CaPtAl (100) (Pnma), slab thickness = 3.5 Å / HSEsol (remark: doubtful) / electronic DOS in a window of about ±0.2 eV centered on the Fermi energy: 0.377 states/eV per atom
Zr3AuC (110) (Cmcm), slab thickness = 12.9 Å / r²SCAN+SOC / electronic DOS in a window of about ±0.2 eV centered on the Fermi energy: 0.620 states/eV per atom
full-Heusler ScPd2Sn (110), slab thickness = 6.9 Å / r²SCAN / electronic DOS in a window of about ±0.2 eV centered on the Fermi energy: 0.445 states/eV per atom
LaIr4Ge6 (001) (I-42m), slab thickness = 13.4 Å / LDA / electronic DOS in a window of about ±0.2 eV centered on the Fermi energy: 0.498 states/eV per atom
MgPdAuZn (F-43m) / PBEsol / electronic DOS in a window of about ±0.2 eV centered on the Fermi energy: 0.312 states/eV per atom / mean Fermi velocity ⟨vF⟩: 11.13 10⁵ m/s / Voigt–Reuss–Hill shear modulus: 22.91 GPa / isotropic Young's modulus in the Voigt–Reuss–Hill (VRH) scheme: 64.78 GPa / stiffness matrix element C11: 127.4 GPa / stiffness matrix element C12: 124.3 GPa
HfZrVS6 (P312) / r²SCAN+D3(BJ) / electronic DOS in a window of about ±0.2 eV centered on the Fermi energy: 0.507 states/eV per atom / electron spin polarization in an energy window around EF: 98.10 % / largest local spin magnetic moment μ_spin: 1.220 μ_B
Mn2AlSi (100) (I4/mmm), slab thickness = 5.6 Å / SOGGA / electronic DOS in a window of about ±0.2 eV centered on the Fermi energy: 0.625 states/eV per atom / electron spin polarization in an energy window around EF: -15.57 % / largest local spin magnetic moment μ_spin: 3.202 μ_B
Ta2Ni3Ge (10-10) (P63/mmc), slab thickness = 4.2 Å / r²SCAN / electronic DOS in a window of about ±0.2 eV centered on the Fermi energy: 1.181 states/eV per atom